Pb2HfRuO6 (Fm-3m, No. 225); PBEsol; calculated energy gap: 0.00 eV
tetragonal cesium superoxide, -2.4% biaxial strain in the (001) plane; PBEsol; calculated energy gap: 0.00 eV
GeBi2Sb2Te7 (P-3m1, No. 164), +1.5% uniaxial strain along [11-20]; rev-vdW-DF2; mean transverse strain ε_trans: -0.503 %
Ta4WTi2C7 (Cm, No. 8); PBEsol+SOC (remark: doubtful: the average over energy may be far from the value at the Fermi level itself, and can even change the other way); electronic DOS in a window of about ±0.4 eV centered on the Fermi energy: 0.321 states/eV per atom